DFT results

| Formula | Symmetry | Method | Result |
|---|---|---|---|
| BaSr2CaSe4 | P2/m | DFT-r2SCAN | formation energy from the elements -2.33 eV per atom |
| GeGaSbSe | P3m1 | HSE06+D3(BJ) | calculated E_gap 0.46 eV |
| KNaCdSn | F-43m | optB88-vdW | volume 27.7 Å³ per atom |
| PdInSn | Cmmm | DFT-PBEsol | longitudinal sound speed in the polycrystalline material 3.661 km s⁻¹; polycrystalline transverse sound velocity 1.819 km s⁻¹; Debye temperature (elastic) 219.6 K |